| Crystal | System | Theory | Remark | Energy change on moving the solute from an interstitial site in bulk Cu to the most stable segregation site [eV] |
|---|---|---|---|---|
| C segregated at the Σ5 (310)[001] symmetric tilt grain boundary in fcc Cu | one impurity atom per 0.81 nm² | DFT (PBEsol) | the same calculation in r2SCAN missed its lab check | -0.95 |